Calculated properties

PBEsol gives the Bi3SbSe6 (010) surface (space group P2_1/m) (film 4.1 angstroms in thickness) a surface energy of 0.3 J/m2.
SG4 predicts that BeZn3SeTe3 (space group Cm) has a mean electron effective mass of 0.15 m_e.
PBEsol gives Y2NiAs2 (space group P6_3/mmc) a lowest optical phonon at the zone centre (negative if imaginary) of 38.14 cm⁻¹.
PBEsol predicts that the ordered GaP0.6As0.4 (010) surface (space group Cm) (film 3.9 angstroms in thickness) has an ionization energy of 5.4 eV.